Q: What does r2SCAN+rVV10 give for initially bare monoclinic HfO2(-111), after adsorbing 0.8 HF per nm² (1.31 nm² cell) (remark: a rebuilt layer, which a real surface needn't reach)?
A: The mean Bader charge before modification of surface O bonded to 1 H of the added atoms is -1.25 e, the avg. Bader partial charge, surface O carrying 1 added H, after modification is -1.27 e, the pre-modification average O–Hf back-bond distance (bonds that remain unbroken) at surface O sites that bind 1 added H is 1.969 Å and the final mean length of surviving O–Hf back bonds at surface O coordinated by 1 added H is 2.351 Å.